First-principles data

In the lab, unstrained NbS2 (2H, P63/mmc) shows a band gap of 0 eV (a metal, no gap). Within LDA (VWN)+SOC, 2H-NbS₂ (-2.4% biaxial strain in the (0001) plane) is found to have a theoretical energy gap of 0.00 eV.

TaNb3Ni2 (Amm2) was studied in HSE, where its theoretical energy gap equals 0.00 eV.

Within HSE, TiMoS3Se (Cm) is found to have a theoretical energy gap of 0.00 eV.

Within HSE, Mo2CrS2Se4 (P3m1) (-3% biaxial strain in the (0001) plane, other dimensions held) (remark: not the ground state; doubtful) is found to have a theoretical energy gap of 0.21 eV.

In the lab, BaCuSeF (P4/nmm) shows a band gap of 3.0 eV (P4/nmm, 298 K, bulk, undoped). BaCuSeF (P4/nmm) was studied in LDA (VWN), where its theoretical energy gap equals 1.26 eV.

Within GGA-PBEsol, GeSi₂ (P3̄m1) (-1.5% biaxial strain in the (0001) plane) is found to have a theoretical energy gap of 0.30 eV.

Within HSE, Mg2CdZnTeSe3 (Pmm2) is found to have a theoretical energy gap of 2.26 eV.

Within r²SCAN, Nb₂Pd (Fmmm) (+1% biaxial strain in the (100) plane) is found to have a theoretical energy gap of 0.00 eV.

Rb₂K₂BeAsP (R3m) (-2% uniaxial strain along [11-20]) was studied in GGA-PBEsol, where its theoretical energy gap equals 0.85 eV.

Within HISS, TaGeP (P4/nmm) is found to have a theoretical energy gap of 0.00 eV.

At₂Cl (C2) was studied in HSE06+D3(BJ), where its theoretical energy gap equals 1.57 eV.

Within HSE, Cs₂Cd₂SPo₂ (C2/m) (+1% uniaxial strain along [001]) is found to have a theoretical energy gap of 1.73 eV.

Within DSH, ordered In₀.₆₂₅Al₀.₃₇₅P (Cm) is found to have a theoretical energy gap of 2.32 eV.

Within optB88-vdW, NbIrSn (F-43m) is found to have a theoretical energy gap of 0.59 eV.

GaB₂P₃ (P3m1) (at 16 GPa) was studied in DFT-LDA, where its theoretical energy gap equals 0.00 eV.

Ga₂At₃ (I4₁/amd) (-0.75% biaxial strain in the (110) plane) was studied in SCAN+rVV10, where its theoretical energy gap equals 0.00 eV.

Within B3PW91, Ti₂Ir₂BiSb (P4̄m2) (on the lattice of Hf2Ir2BiSb) is found to have a theoretical energy gap of 1.80 eV.

Within HSE, ordered Ge₀.₅Si₀.₅O₂ (P222₁) (on the lattice of SnSiO4) is found to have a theoretical energy gap of 5.64 eV.

BaCdSn₂Te₄ (P2/m) (on the lattice of BaSrSn2Te4) was studied in r2SCAN+SOC, where its theoretical energy gap equals 0.00 eV.

Within GFN1-xTB (tight binding), B₄AsP₃ (P4̄3m) is found to have a theoretical energy gap of 1.84 eV.

Ga₅C₃N (P6₃mc) was studied in HSE, where its theoretical energy gap equals 1.30 eV.

Within HSE03, Ni2In-type MnCoGe (+3% uniaxial strain along [11-20]) is found to have a theoretical energy gap of 0.00 eV.

Within HSE, Ba₂AlTaO₆ (Fm3̄m) is found to have a theoretical energy gap of 5.23 eV.

Within PBE0, ScIn₂N₃ (P3̄m1) (-0.5% biaxial strain in the (0001) plane) is found to have a theoretical energy gap of 2.92 eV.